Simulation summary

At the transition-state theory on PBEsol with r²SCAN+rVV10's prefactor level, isolated Al_ad on Cu(110) (biaxial tension, ε = 3%) (remark: not checked against measurements; the adatom is metastable, as it's lower once it enters or rearranges the surface; the prefactor is assumed, and may be tenfold off) shows a rate per path of exchange with a surface atom (25 °C) of 1.8e+09 s⁻¹, a rate per path of exchange with a surface atom (100 °C) of 8.1e+09 s⁻¹, a rate per path of exchange with a surface atom (250 °C) of 4.5e+10 s⁻¹ and a rate per path of exchange with a surface atom (400 °C) of 1.2e+11 s⁻¹.